Calculated properties

We ran PBEsol+DMFT on a neutral Ni vacancy in BaFeNiP2 in C2 (30-atom cell) and found that its maximum long-time d-shell magnetic moment in the paramagnetic phase is 0.903 μ_B and its largest unscreened (instantaneous) d-shell local moment is 1.941 μ_B.
We ran PBEsol+DMFT on a Hf<sub>V</sub> center in triclinic MnBiVO<sub>5</sub> in No. 1 (on 1 of 4 sublattice sites) and found that its maximum long-time d-shell magnetic moment in the paramagnetic phase is 4.821 μ_B and its largest unscreened (instantaneous) d-shell local moment is 4.840 μ_B.
We ran PBEsol+DMFT on a nanosheet of monoclinic Hf<sub>2</sub>VTe<sub>6</sub> in No. 12 (2-layer-thick film) and found that its maximum long-time d-shell magnetic moment in the paramagnetic phase is 1.864 μ_B, its largest unscreened (instantaneous) d-shell local moment is 2.437 μ_B and its quasiparticle mass renormalisation is 2.658.
We ran PBEsol+DMFT on a W<sub>Cr</sub> center in L12 CrPd<sub>3</sub> (on 1 of 8 sublattice sites) and found that its maximum long-time d-shell magnetic moment in the paramagnetic phase is 4.149 μ_B and its largest unscreened (instantaneous) d-shell local moment is 4.268 μ_B.